crystal & symmetry & theory & remark & result \\
\hline
tetragonal F6 Mg1 Mn1 V1 & P4$_{2}$nm, no. 102 & r2SCAN+U and HSE06 & signs depend on the cell's orientation & piezoelectric stress constant (e$_{15}$) 0.02 C m⁻²; piezoelectric stress constant (e$_{31}$) 0.04 C m⁻²; piezoelectric stress constant (e$_{33}$) -0.08 C m⁻² \\
wittichenite-type Cu$_{3}$SbS$_{3}$ & - & DFT-r2SCAN & signs depend on the cell's orientation & piezoelectric stress constant (e$_{14}$) 0.21 C m⁻²; piezoelectric stress constant (e$_{25}$) 0.16 C m⁻²; piezoelectric stress constant (e$_{36}$) 0.16 C m⁻² \\
tetragonal Ga1 Pd2 Sb1 Ti2 & I-42d, no. 122 & DFT-r2SCAN & signs depend on the cell's orientation & piezoelectric stress constant (e$_{14}$) 0.03 C m⁻²; piezoelectric stress constant (e$_{36}$) 0.11 C m⁻² \\
tetragonal Cd4 O5 Zn1 & I4, no. 79 & DFT-r2SCAN & signs depend on the cell's orientation & piezoelectric stress constant (e$_{14}$) 0.00 C m⁻²; piezoelectric stress constant (e$_{15}$) 0.09 C m⁻²; piezoelectric stress constant (e$_{31}$) -0.03 C m⁻²; piezoelectric stress constant (e$_{33}$) -2.40 C m⁻² \\